Computed values

[HSE06] (010)-oriented La3FeAu surface (No. 12), 3.8 Å thick film: work function = 2.27 eV
[r2SCAN] (101)-oriented Nb4GaSb2 surface (No. 140), 8.9 Å thick film: mean distance to the nearest neighbour = 2.673 Å, distance between the film's outermost nuclei = 7.878 Å, shortest distance between two atoms = 2.532 Å
[LDA] TiZrTaSe6, point defect Sn_Ti in a sheet, 1 out of 4: work function = 5.34 eV
[PBEsol] (100)-oriented Ag2ZnSiO4 surface (No. 82), 4.9 Å thick film: computed band gap = 1.64 eV
[HSE06] IrIn6 (No. 123), point defect Ni_Ir, 1 out of 4: density of states within about 0.4 eV of the Fermi level = 0.401 states/eV per atom
[PBEsol] Pa (I4/mmm), Sc substituting for Pa, 1 in 32: density of states within about 0.4 eV of the Fermi level = 2.302 states/eV per atom
[PBEsol] Sr5CaO6 (No. 12): bulk modulus = 96 GPa
[SevenNet-l3i5 (machine-learned potential)] Co4Pd (No. 166): formation energy = 0.03 eV/atom
[PBEsol] Zr5Sc3Si (Fmm2): density of states within about 0.4 eV of the Fermi level = 1.239 states/eV per atom, energy of mixing from Sc8Si and Zr8Si in the I4/mmm structure = 3.345 meV/atom
[r2SCAN] YFe4P12 (No. 204), point defect Se_P, 4.17% Se-doped: lattice constant a = 7.784 Å, mean distance from the doped site to its 4 nearest neighbours = 2.366 Å, change in volume per atom = 1.039 %
[HSE06] VIr7 (Fm-3m), neutral V vacancy, 32-atom cell, Ir-rich (remark: doubtful: it includes the strain energy of another functional's geometry): formation energy = 1.19 eV
[PBEsol] Mg3Cd3Zn2S8 (No. 81), point defect Zn_i×, 32 atoms per supercell, pure elements as reference: formation energy = 2.49 eV
[PBEsol] (100)-oriented TaIr surface (No. 51), 13.7 Å thick film: work function = 4.51 eV
[SCAN+rVV10] MgSn5Te6 (No. 12), point defect Bi_Sn (site 2 of 3), 1 out of 15: computed widest gap near the Fermi level = 0.241 eV, computed gap between filled and empty levels = 0.000 eV
[r2SCAN] TaCrGaC (No. 187), point defect Va_Cr×, 32-atom simulation cell: density of states within about 0.4 eV of the Fermi level = 0.399 states/eV per atom, spin polarisation near the Fermi level = 23.34 %, net spin moment of the cell = 11.16 μB, largest spin moment on one atom = 1.940 μB
[PBEsol+DMFT] ZrCr3Mo3P4 (P-6m2): largest lasting moment of a d shell in the paramagnet = 0.972 μB, largest instantaneous moment of a d shell = 2.191 μB, mass enhancement of the quasiparticles = 1.810
[PBEsol] Sc3Sb2Te (P63/mmc), neutral Te interstitial, 48-atom cell: density of states within about 0.4 eV of the Fermi level = 0.413 states/eV per atom
[PBEsol] Pt5Pd4 (Immm), (001) surface, 17.5 Å film: density of states within about 0.2 eV of the Fermi level = 1.927 states/eV per atom
[PBEsol] Mg2PtPd (No. 65), point defect Va_Mg×, 32-atom simulation cell: density of states within about 0.4 eV of the Fermi level = 0.236 states/eV per atom
[r2SCAN] Cu4Al, slab cut parallel to the (110) plane, t_film ≈ 12 Å, surface ∥ parent {210}_cubic: density of states within about 0.2 eV of the Fermi level = 0.305 states/eV per atom
[MACE-MPA-0 (machine-learned potential)] ScBiO3 (P21/c), (001) surface, 15.0 Å film: surface energy = 0.39 J/m2
[HSE06] (100)-oriented Mg2ScZn surface (No. 139), 9.0 Å thick film: computed band gap = 0.00 eV
[HSE06] YMnAlS4 (No. 74), point defect Ge_Al, 1 out of 4 (remark: not the ground state; doubtful: the moment doesn't fit the electron count, so bands are partly filled on this k-mesh): computed gap between filled and empty levels = 0.000 eV, net spin moment of the cell = 19.5 μB, largest spin moment on one atom = 4.495 μB
[r2SCAN+SOC] SrPtPd2As (No. 12), point defect Y_Sr, 1 out of 6 (remark: doubtful: it includes the strain energy of another functional's geometry): substitution energy = -0.68 eV